{"formula": "TlDySe2", "sg": "R-3m", "xc": "HSE", "remark": "without spin-orbit coupling", "assured hole complexity factor calculated with the HSE06 hybrid functional": 1.1, "assured DOS mass m_d* for holes from HSE06 [m₀]": 0.28, "electron Fermi-surface complexity factor calculated with the HSE06 hybrid functional": 6.9, "effective mass m* of electrons along the axis of smallest mass from the HSE06 hybrid functional [m₀]": 0.54, "HSE06 electron effective mass along the heaviest direction [m₀]": 1.16, "min[E_CB2(k) − E_CB1(k)] for k near the CBM (HSE06) [eV]": 0.01}